## In2Al2GaP5 (C2)
GFN1-xTB (tight binding) results
bulk modulus: 71 GPa

## TiNb2N3 (P-3m1)
SevenNet-l3i5 (machine-learned potential) results
bulk modulus: 274 GPa

## Ge2SSe (R-3m)
PET-OMat-S (machine-learned potential) results
bulk modulus: 58 GPa

## LiNbP2 (R-3m)
PET-MAD-S 1.6 (machine-learned potential) results
bulk modulus: 66 GPa

## CdSnAl4O8 (C2/m)
SevenNet-l3i5 (machine-learned potential) results
bulk modulus: 167 GPa

## Ru4BiP (P4mm)
PET-OMat-S (machine-learned potential) results
bulk modulus: 147 GPa

## HfNb7N8 (P2/m)
PET-OMat-S (machine-learned potential) results
bulk modulus: 278 GPa

## BiSbSeTe2 (R3m)
PET-OMat-S+D3(BJ) (machine-learned potential) results
bulk modulus: 44 GPa

## NbNiSi (F-43m)
DFT-PBEsol results
bulk modulus: 192 GPa

## InBPAs (P3m1)
PET-MAD-S 1.6 (machine-learned potential) results
bulk modulus: 83 GPa

## LiBiO3 (R-3)
SevenNet-0+D3(BJ) (machine-learned potential) results
bulk modulus: 71 GPa

## GaAl2Sb3 (Imm2)
DFT-PBEsol results
bulk modulus: 53 GPa